DFT results

formula, symmetry, theory, remark, K0 [GPa]
TiNiAl2, "Cmcm, #63", MEAM (force field), doubtful: it relaxed to a cell whose proportions differ from the given one's by over 8%, 148